According to transition-state theory with Eckart tunneling on PW6B95-D3(BJ)//ωB97X-D3(BJ), the gas-phase protolysis WO(OH)2F2 + H2O → WO(OH)3F + HF (remark: the same calculation in ωB97M-V missed its lab check on rates) has a log10 of the high-pressure-limit rate constant (cm³ molecule⁻¹ s⁻¹) at 100 °C of -15.4, a log10 of the high-pressure-limit rate constant (cm³ molecule⁻¹ s⁻¹) at 200 °C of -15.2, a log10 of the high-pressure-limit rate constant (cm³ molecule⁻¹ s⁻¹) at 300 °C of -15.0 and a log10 of the high-pressure-limit rate constant (cm³ molecule⁻¹ s⁻¹) at 400 °C of -14.9.